Simulation summary

When CrNi7 (space group P4/mmm) is calculated with r2SCAN, the imaginary part of the interband dielectric function at 0.5 eV is 68, the imaginary part of the interband dielectric function at 0.75 eV is 60, the imaginary part of the interband dielectric function at 1 eV is 62, the imaginary part of the interband dielectric function at 1.25 eV is 45, the imaginary part of the interband dielectric function at 1.5 eV is 36 and the imaginary part of the interband dielectric function at 2 eV is 31. When C22H16AgN2O8S8 (space group P-1, No. 2) is calculated with r²SCAN+rVV10, the imaginary part of the interband dielectric function at 3 eV is 0.87 and the imaginary part of the interband dielectric function at 5 eV is 1.4. We ran r2SCAN on Pd2CuAu (space group P4/mmm, No. 123) and found that its imaginary part of the interband dielectric function at 3 eV is 10 and its imaginary part of the interband dielectric function at 5 eV is 5.4. When La2NiSnN (space group P21/m, No. 11) is calculated with r2SCAN, the imaginary part of the interband dielectric function at 3 eV is 9.9 and the imaginary part of the interband dielectric function at 5 eV is 8.6. When LaRe2Si2 (space group Imma, No. 74) is calculated with r2SCAN, the imaginary part of the interband dielectric function at 3 eV is 21 and the imaginary part of the interband dielectric function at 5 eV is 12. When Ag2AuTe2 (space group C2/m, No. 12) is calculated with r²SCAN+rVV10, the imaginary part of the interband dielectric function at 3 eV is 12 and the imaginary part of the interband dielectric function at 5 eV is 7.4. We ran r2SCAN on V4GaGeN2 (space group P-6m2, No. 187) and found that its imaginary part of the interband dielectric function at 0.5 eV is 69, its imaginary part of the interband dielectric function at 0.75 eV is 67, its imaginary part of the interband dielectric function at 1 eV is 48, its imaginary part of the interband dielectric function at 1.25 eV is 39, its imaginary part of the interband dielectric function at 1.5 eV is 24 and its imaginary part of the interband dielectric function at 2 eV is 15. We ran r2SCAN on Li2PtH2 (space group Immm, No. 71) and found that its imaginary part of the interband dielectric function at 0.5 eV is 31, its imaginary part of the interband dielectric function at 0.75 eV is 34, its imaginary part of the interband dielectric function at 1 eV is 33, its imaginary part of the interband dielectric function at 1.25 eV is 11, its imaginary part of the interband dielectric function at 1.5 eV is 5.5 and its imaginary part of the interband dielectric function at 2 eV is 2.3.